Computed values

At the HSE06 level, a nearest-neighbor V_Ge–Ga_Ge pair in germanium (Ge) (at the measured lattice, charge 0, spin 1/2, about Cs symmetry, nucleus: Ge with 4 Ge at 2.45 to 2.47 Å, 4.15 Å from the atom with the most spin) (remark: sensitive to the k-mesh; rough, as it's sensitive to the k-mesh; the isotropic part lacks core polarization) shows an isotropic ⁷³Ge hyperfine coupling a of -13.6 MHz and an axial ⁷³Ge hyperfine coupling b (A∥ = a + 2b) of -1.93 MHz.

At the DD-PBE0 on HSE06 geometries level, Pd on Ge's site in rutile GeO2 in P42/mnm (charge -1, spin 1/2, about C2h symmetry, nucleus: Ge with 6 O at 1.86 to 1.92 Å, 3.43 Å from the atom with the most spin, mean of 2 alike) (remark: rough, as it's sensitive to the k-mesh; the isotropic part lacks core polarization) shows an isotropic ⁷³Ge hyperfine coupling a of -2.21 MHz and an axial ⁷³Ge hyperfine coupling b (A∥ = a + 2b) of -0.12 MHz.

According to DD-PBE0 on HSE06 geometries, a nearest-neighbor Ge_Ga–Ca_Ga pair in gallium mononitride (GaN) (charge +1, spin 1/2, about C1 symmetry, nucleus: Ge with 4 N at 1.83 to 1.89 Å, part of the defect, 4.92 Å from the atom with the most spin) (remark: the isotropic part lacks core polarization) has an isotropic ⁷³Ge hyperfine coupling a of 0.13 MHz and an axial ⁷³Ge hyperfine coupling b (A∥ = a + 2b) of -0.02 MHz.

At the DD-PBE0 on HSE06 geometries level, Zn_Si in zinc blende Si0.5Ge0.5 in F-43m (an ordered alloy, charge 0, spin 1, about C3v symmetry, nucleus: Ge with 3 Si at 2.37 to 2.40 Å and 1 Zn at 2.46 Å, with the most spin, mean of 3 alike) (remark: probably depends on the cell's size; the isotropic part lacks core polarization) shows an isotropic ⁷³Ge hyperfine coupling a of -8.52 MHz and an axial ⁷³Ge hyperfine coupling b (A∥ = a + 2b) of -3.57 MHz.

According to PBEsol on HSE06 geometries, Ge on Al's site next to a vacancy of N in wurtzite AlN in P63mc (charge +1, spin 1/2, about Cs symmetry, nucleus: Ge with 3 N at 1.93 Å, part of the defect and with the most spin) (remark: the isotropic part lacks core polarization) has an isotropic ⁷³Ge hyperfine coupling a of -395 MHz and an axial ⁷³Ge hyperfine coupling b (A∥ = a + 2b) of -8.23 MHz.

According to DD-PBE0 on HSE06 geometries, a nearest-neighbor Ge_Zr–Ge_Zr pair in baddeleyite (zirconium oxide) (charge +1, spin 1/2, about Ci symmetry, nucleus: Ge with 5 O at 1.82 to 1.96 Å, part of the defect, 1.85 Å from the atom with the most spin, mean of 2 alike) (remark: the isotropic part lacks core polarization) has an isotropic ⁷³Ge hyperfine coupling a of 11.6 MHz and an axial ⁷³Ge hyperfine coupling b (A∥ = a + 2b) of 0.23 MHz.

At the HSE06 level, a nearest-neighbor Ge_Si–Au_Si pair in elemental silicon (Si) (charge +1, spin 1, about Cs symmetry, nucleus: Ge with 3 Si at 2.39 to 2.40 Å and 1 Au at 2.57 Å, part of the defect, 2.57 Å from the atom with the most spin) (remark: the ground state is unsure; the isotropic part lacks core polarization) shows an isotropic ⁷³Ge hyperfine coupling a of 1.94 MHz and an axial ⁷³Ge hyperfine coupling b (A∥ = a + 2b) of -0.39 MHz.

According to r2SCAN on HSE06 geometries, Cl on O's site next to Ge on Al's site in alpha-Al2O3 in R-3c (charge +1, spin 1/2, about C1 symmetry, nucleus: Ge with 5 O at 1.83 to 2.21 Å and 1 Cl at 2.38 Å, part of the defect and with the most spin) (remark: this charge is never the stable one; the isotropic part lacks core polarization) has an isotropic ⁷³Ge hyperfine coupling a of -1472 MHz and an axial ⁷³Ge hyperfine coupling b (A∥ = a + 2b) of -2.19 MHz.